diamond cubic silicon (Fd-3m), boron-tellurium pair (B_{Si}–Te_{Si}), net charge 0, electron spin 1/2, roughly Cs local symmetry | r2SCAN on HSE06 geometries (remark: the cell is far too small for this state; sensitive to the k-mesh) | spin population summed over all B atoms 0.05 electrons | spin population summed over all Si atoms 0.94 electrons | spin population summed over all Te atoms 0.01 electrons
h-BN (P63/mmc), Be on B's site next to Si on B's site, at the measured lattice, charge -1, spin 1/2, about C1 symmetry | DD-PBE0 on HSE06 geometries (remark: this charge is never the stable one) | spin population summed over all B atoms 0.11 electrons | spin population summed over all Be atoms 0.00 electrons | spin population summed over all N atoms 0.32 electrons | spin population summed over all Si atoms 0.57 electrons
magnesia (MgO) (Fm-3m), boron-titanium pair (B_{Mg}–Ti_{Mg}), spin-3/2 center with charge 0 and roughly C1 symmetry | PBEsol on HSE06 geometries (remark: a state with opposed spins is lower; the ground state is unsure) | spin population summed over all B atoms 0.56 electrons | spin population summed over all Mg atoms 0.25 electrons | spin population summed over all O atoms 0.62 electrons | spin population summed over all Ti atoms 1.57 electrons